r2SCAN+rVV10 with HSE06 band edges gives tetragonal CdSiAs2 (110) on an orthorhombic SrZnO2 (101) substrate a barrier height for holes going from CdSiAs2 to SrZnO2 of 1.30 eV and a barrier height for electrons going from SrZnO2 to CdSiAs2 of -1.10 eV.
r2SCAN+rVV10 gives orthorhombic AlInN2 (110) [wurtzite (10-10)]/rhombohedral MgAl2Se4 (0001) a work of separation per unit area of 0.381 J m-2, a shortest film–substrate distance of 3.19 Å and a potential step due to the interface dipole of 0.404 eV.
r2SCAN+rVV10 gives cubic MgTe2 (100)/chalcopyrite CuAlTe2 (110) a work of separation per unit area of 0.382 J m-2, a shortest film–substrate distance of 2.56 Å and a potential step due to the interface dipole of -0.160 eV.
r2SCAN with HSE06 band edges predicts that Pd3Ti on amorphous SiO2 (remark: a learned potential made the glass; doubtful) has a hole injection barrier of 4.81 eV.
r2SCAN predicts that the (001) surface plane of CdGa2O4 (space group #62) has a surface energy per unit area of 1.21 J m-2.
r2SCAN+rVV10 with HSE06 band edges predicts that MgBr2/WTeSe bilayer has a barrier height for electrons going from WTeSe to MgBr2 of 1.74 eV.
r2SCAN+rVV10 predicts that cubic Fe (110)/rhombohedral HgIn (01-12) has a work of separation per unit area of 2.33 J m-2, a shortest film–substrate distance of 2.60 Å and a work function of Fe minus that of HgIn of 0.855 eV.
r2SCAN+rVV10 with HSE06 band edges gives orthorhombic MoO3 (100) on a cubic SrTiO3 (110) substrate a barrier height for holes going from MoO3 to SrTiO3 of -2.14 eV and a barrier height for electrons going from SrTiO3 to MoO3 of -2.27 eV.
r2SCAN with HSE06's edges gives Sc2MgGa2 (space group #127) (partner: GaN(10-10), face: (2 1 1)) an electron injection barrier E_CBM − EF at the junction with GaN(10−10) (r2SCAN, HSE06-corrected band edges) of 0.77 eV and a hole injection barrier EF − E_VBM at the junction with GaN(10−10) (r2SCAN, HSE06-corrected band edges) of 2.43 eV.
r2SCAN predicts that W3In on amorphous SiO2 (remark: a learned potential made the glass) has an effective work function (EWF) of 4.10 eV, a metal work function after separation from the dielectric of 4.28 eV and a work of separation W_sep without relaxation of 0.264 J m-2.
r2SCAN+rVV10 predicts that AlB2-type YSi2 (10-11)/monoclinic TaON (100) has a shortest film–substrate distance of 1.69 Å and a potential step due to the interface dipole of -0.936 eV.
r2SCAN+rVV10 predicts that trigonal Sb2Te (0001)/monoclinic Ni3Sn4 (001) has a work of separation per unit area of 1.02 J m-2, a shortest film–substrate distance of 2.47 Å and a work function of Sb2Te minus that of Ni3Sn4 of -0.00276 eV.
r2SCAN+rVV10 with HSE06 band edges predicts that P-6m2 NbN(10-11) on I41/amd TaBO4(100) (remark: this method failed a lab check: a barrier's change between two metals on one substrate) has an electron injection barrier of 1.20 eV and a hole injection barrier of 4.10 eV.
r2SCAN+rVV10 with HSE06 band edges gives cubic Na2S (111) on a hexagonal WSe2 (0001) substrate a barrier height for holes going from Na2S to WSe2 of 0.399 eV and a barrier height for electrons going from WSe2 to Na2S of 2.57 eV.
r2SCAN+rVV10 gives tetragonal Na2HgO2 (001)/rhombohedral BaTiO3 (11-20) a work of separation per unit area of 0.495 J m-2, a shortest film–substrate distance of 2.20 Å and a potential step due to the interface dipole of -1.31 eV.
r2SCAN+rVV10 predicts that P2/c InNbO4(010) on P63mc AlN(11-20) has a work of separation per unit area of 3.11 J m-2, a shortest film–substrate distance of 1.79 Å and a potential step due to the interface dipole of 0.224 eV.